Computed values

When Pt3Ni3GeSi2 (I-4m2) (at 2 GPa) is calculated with DFT (PBEsol), the density of states within about 0.2 eV of the Fermi level is 0.322 states/eV per atom.